DFT results

Within ωB97M-V/C-PCM//B3LYP-D4, the attack of aqueous OH⁻ on SiGe beneath its native oxide (modeled by the Si(OSiH₃)₂(GeH₃)-GeH₃ cluster) with rupture of the Si–Ge bond (with 3 extra explicit water molecules and 1 M etchant, via an associative route) (remark: this method missed its lab check) is found to have a G(reactant complex) − G(separated reactants) at 25 °C of 48.5 kJ mol⁻¹, an activation free energy ΔG‡ from the isolated reactants to TS1 at 25 °C (H transfer with formation of the Si-O bond) of 35.3 kJ mol⁻¹, a relative free energy ΔG of the adduct IM1 at 25 °C (separated reactants taken as zero) of -12.0 kJ mol⁻¹, a ΔG(IM2) relative to isolated reactants (bond cleaved, new group on central atom, T = 25 °C) of -49.1 kJ mol⁻¹, a relative Gibbs energy of the third transition state (hydrogen transfer, 25 °C, separated reactants = 0) of -36.0 kJ mol⁻¹ and a ΔG of the product complex vs. separated reactants (25 °C) of -116.2 kJ mol⁻¹.